Q: What does r2SCAN+rVV10 give for H2 adsorbed on amorphous TiO2 with 4.1 OH per nm², carrying the product of O-H* + Ru(acac)3 → O-Ru(acac)2* + Hacac (1.46 nm² cell) (remark: one patch of a glass that a learned potential made; the precursor's own reaction is doubtful)?
A: The shortest distance from the molecule's H to the surface's Ti is 2.60 Å and the net Bader charge of the adsorbed molecule is 0.01 e.

Task: estimate the r2SCAN+rVV10 result for (1,3-cyclohexadiene)(p-cymene)ruthenium adsorbed on a full inhibitor layer of bis(dimethylamino)dimethylsilane (bound by SiMe2(NMe2)2 → SiC4H12N* + C2H6N*; 1.1 per nm²), less one molecule per cell, on clean (100) surface of TiN (1.78 nm² cell).
Answer: shortest distance from the molecule's H to the surface's Ti 2.42 Å, height of the precursor's Ru above the undisturbed layer's top heavy atom 1.4 Å and net Bader charge of the adsorbed molecule -0.10 e